First-principles data

Formula; Space group; Case; Method; Work function Φ [eV]
Hf3IrAu2Al3 (10-10) surface; No. 189; 5.8 Å film; HSE06; 3.53